PBEsol+SOC predicts that a substitutional P impurity at the O site (next to 4 Gd) in pyrochlore gadolinium stannate (1 in 28) (remark: doubtful) has a net spin moment of the cell of 54.63 μB, a largest spin moment on one atom of 6.740 μB and a largest orbital moment on one atom, in size of 0.082 μB.
PBEsol gives a neutral Se-on-Cu antisite in CsCuZnSe₂ (#67) (30-atom cell) (remark: doubtful) a net spin moment of the cell of 0.333 μB and a largest spin moment on one atom of 0.065 μB.
PBEsol gives a substitutional Ni impurity at the Fe site in HfCrFeAl (#216) (1 in 8) (remark: doubtful: the moment doesn't fit the electron count, so bands are partly filled on this k-mesh) a net spin moment of the cell of 23.48 μB and a largest spin moment on one atom of 2.541 μB.
r2SCAN gives a neutral Cr vacancy in La2ZnCrO6 (R-3) (40-atom cell) a net spin moment of the cell of 2 μB and a largest spin moment on one atom of 0.807 μB.
r2SCAN gives a neutral Te vacancy (next to 6 Sr) in Sr₄CaTe₅ (#139) (30-atom cell) a net spin moment of the cell of 0.000 μB and a largest spin moment on one atom of 0.000 μB.
r2SCAN+rVV10 gives a neutral In-on-Ba antisite in BaInCrF₆ (#156) (54-atom cell) a net spin moment of the cell of 17 μB and a largest spin moment on one atom of 2.531 μB.
r2SCAN gives a substitutional As impurity at the Al site in MnFe₂Al (#139) (1 in 8) (remark: doubtful: the moment doesn't fit the electron count, so bands are partly filled on this k-mesh) a net spin moment of the cell of 1.831 μB and a largest spin moment on one atom of 3.212 μB.
LDA gives a substitutional Bi impurity at the Te site (site 2 of 2) in WMo₂Se₂Te₄ (#187) (1 in 16) (remark: doubtful) a net spin moment of the cell of 0.002 μB and a largest spin moment on one atom of 0.000 μB.
r2SCAN+rVV10 predicts that a substitutional Mg impurity at the Ag site in orthorhombic AgCNS (1 in 8) has a net spin moment of the cell of 1 μB and a largest spin moment on one atom of 0.141 μB.
r2SCAN+rVV10 gives a substitutional Fe impurity at the Ni site in cubic rubidium nickel fluoride (1 in 6) (remark: doubtful: the run may have ended in a false, metastable or unconverged electronic or spin state) a net spin moment of the cell of 2 μB and a largest spin moment on one atom of 3.530 μB.
optPBE-vdW predicts that S substituting for O (3-fold site) in MgNi4O8 (R-3m) (1 in 16) (remark: not the ground state) has a net spin moment of the cell of 3.963 μB and a largest spin moment on one atom of 1.561 μB.
r2SCAN gives a substitutional Ag impurity at the Sr site (12-fold site) in n = 2 Ruddlesden–Popper Sr₃Ti₂O₇ (1 in 6) a net spin moment of the cell of 0.999 μB and a largest spin moment on one atom of 0.365 μB.
PBEsol gives Cu substituting for Si in Mg2SiO4 (P-3m1) (1 in 6) a net spin moment of the cell of 3 μB and a largest spin moment on one atom of 0.981 μB.
PBEsol+D3 gives In substituting for Zn in ZnAl2Te4 (P-42m) (1 in 4) (remark: doubtful: the moment doesn't fit the electron count, so bands are partly filled on this k-mesh) a net spin moment of the cell of 0.853 μB and a largest spin moment on one atom of 0.118 μB.
r2SCAN+D3(BJ)-ATM gives Bi substituting for Se in MgZn5S5Se (P3m1) (1 in 4) (remark: doubtful: the moment doesn't fit the electron count, so bands are partly filled on this k-mesh) a net spin moment of the cell of 0.556 μB and a largest spin moment on one atom of 0.139 μB.
LDA gives a substitutional S impurity at the Br site in PtBr₂I₂ (#12) (1 in 10) a net spin moment of the cell of 1.077 μB and a largest spin moment on one atom of 0.466 μB.
PBEsol gives V substituting for Al in ZnAl2O4 spinel (Fd-3m) (1 in 8) a net spin moment of the cell of 2 μB and a largest spin moment on one atom of 1.585 μB.
PBEsol predicts that a substitutional La impurity at the Ce site in alpha-NaFeO2-type KCeS₂ (1 in 7) has a net spin moment of the cell of 6 μB and a largest spin moment on one atom of 0.901 μB.
TPSSh predicts that a substitutional Sb impurity at the Te site in InGaSTe (#187) (1 in 8) (remark: doubtful) has a net spin moment of the cell of 0.001 μB and a largest spin moment on one atom of 0.001 μB.
DD-PBE0 gives a substitutional Re impurity at the Cd site in chalcopyrite cadmium tin phosphide (#122) (1 in 10) (remark: doubtful) a net spin moment of the cell of 0.999 μB.
r2SCAN gives a substitutional Ag impurity at the Mg site in antifluorite magnesium germanide (1 in 16) (remark: doubtful: the moment doesn't fit the electron count, so bands are partly filled on this k-mesh) a net spin moment of the cell of 0.775 μB and a largest spin moment on one atom of 0.060 μB.
LDA+U predicts that a neutral Ta-on-Te antisite (next to 3 Cu and 1 Ta) in Cu₆TaVTe₈ (#115) (32-atom cell) has a net spin moment of the cell of 1.002 μB and a largest spin moment on one atom of 0.456 μB.
HSE06 predicts that a substitutional Li impurity at the Ta site in Ba₂BiTaO₆ (#148) (1 in 4) (remark: doubtful) has a net spin moment of the cell of 0.252 μB and a largest spin moment on one atom of 0.025 μB.
PBEsol+SOC gives a neutral Ca vacancy in calcium nitride hydride (Ca₂NH) (#166) (28-atom cell) a net spin moment of the cell of 2 μB, a largest spin moment on one atom of 0.356 μB and a largest orbital moment on one atom, in size of 0.001 μB.
HSE12 gives a substitutional Cr impurity at the Co site in L12 CoPt₃ (1 in 8) (remark: doubtful) a net spin moment of the cell of 29.3 μB.
vdW-DF2 gives a substitutional S impurity at the O site (site 1 of 4) in HfVO₄ (#12) (1 in 24) a net spin moment of the cell of 6 μB and a largest spin moment on one atom of 0.969 μB.
rVV10 predicts that a substitutional Te impurity at the I site (site 3 of 3) in W₂O₃I₄ (#2) (1 in 16) (remark: doubtful: the moment doesn't fit the electron count, so bands are partly filled on this k-mesh) has a net spin moment of the cell of 0.552 μB and a largest spin moment on one atom of 0.049 μB.
r2SCAN gives a substitutional Pb impurity at the Y site in yttrium orthovanadate (YVO₄) (#63) (1 in 6) a net spin moment of the cell of 1 μB and a largest spin moment on one atom of 0.198 μB.
r2SCAN gives a neutral H vacancy in lithium hydrogen selenide (LiHSe) (#9) (72-atom cell) a net spin moment of the cell of 1 μB and a largest spin moment on one atom of 0.550 μB.
PBEsol predicts that a substitutional Pt impurity at the Al site in silver aluminum sulfide (AgAlS₂) (#156) (1 in 9) (remark: doubtful: the moment doesn't fit the electron count, so bands are partly filled on this k-mesh) has a net spin moment of the cell of 0.768 μB and a largest spin moment on one atom of 0.250 μB.
r2SCAN+rVV10 predicts that a neutral Si vacancy in ZnMnSiO5 (P-1) (32-atom cell) (remark: not the ground state; doubtful) has a net spin moment of the cell of 8 μB and a largest spin moment on one atom of 2.320 μB.
r2SCAN gives Sb substituting for Te in Cs2TeOF4 (Cmcm) (1 in 4) a net spin moment of the cell of 1 μB and a largest spin moment on one atom of 0.123 μB.